Computed values

| Formula | System | Functional | Remark | Fermi contact term for ⁶⁹Ga [MHz] | Dipolar hyperfine coupling T(⁶⁹Ga) (A∥ = A_iso + 2T) [MHz] |
|---|---|---|---|---|---|
| hexagonal gallium nitride | F–Sn defect pair (F_i–Sn_Ga), charge +1, spin 1/2, about C1 symmetry, nucleus: Ga with 4 N at 1.92 to 1.97 Å, 1.94 Å from the atom with the most spin | r2SCAN on HSE06 geometries | the isotropic part lacks core polarization; in a test radical the isotropic part was over 25% off the all-electron value | -76.0 | -2.39 |
| beta-gallium oxide | substitutional Fe on the Ga site (Fe_Ga), charge -1, spin 2, on the Ga site with 6 O at a mean 2.00 Å, about Cs symmetry, nucleus: Ga with 4 O at 1.80 to 1.88 Å, 3.28 Å from the atom with the most spin, mean of 2 alike | HSE | rough, as it's sensitive to the k-mesh; the isotropic part lacks core polarization | 2.19 | 0.46 |